Calculated properties

Compound  Case  Theory  Remark  Stored energy of the relaxed damage [eV]
IGZO (InGaZnO₄)  primary O recoil, layered, Ga/Zn-ordered, axes b < a < c, PKA bonded to 1 Ga and 3 In, 182-atom supercell, 0 K, recoil ~3° off [001], 56° from the closest bond direction, impact parameter 1.7 Å to the O atom 4.5 Å ahead, single trajectory, recoil energy 15.7 eV  HSE06 on r²SCAN geometries  not checked against measurements  4.96